| Crystal | Case | Functional | Remark | Result |
|---|---|---|---|---|
| bare monoclinic-phase HfO2(-111) | reaction AlMe2(OiPr) → AlMe(OiPr)* + Me* (dissociative adsorption), 1.31 nm² cell | r²SCAN+rVV10 | charges from the smooth valence density | TS Bader charge summed over the atoms from the gas 0.25 e; summed Bader charge of the atoms from the gas phase in the adsorbed-product state 0.32 e |
| α-quartz SiO2(10-10) with 7.6 vicinal silanols per nm² | etch step (*O)3SiF + HF(g) → (*O)2SiF2 + *OH (HF breaking the Si-O back bond), 1.31 nm² cell | r²SCAN+rVV10 | charges from the smooth valence density | net charge of the gas-derived atoms at the transition state from Bader analysis -0.11 e; sum of the Bader charges of the atoms from the gas phase (products adsorbed) -0.17 e |
| β-Si3N4(10-10) with 4.5 NH2 and 4.5 NH per nm² | etch step (*N)2SiF2 + HF(g) → (*N)SiF3 + *NH (HF breaking the Si-N back bond; once the site has reacted with 1 HF), 1.32 nm² cell | r²SCAN+rVV10 | charges from the smooth valence density | net charge of the gas-derived atoms at the transition state from Bader analysis -0.22 e; sum of the Bader charges of the atoms from the gas phase (products adsorbed) -0.39 e |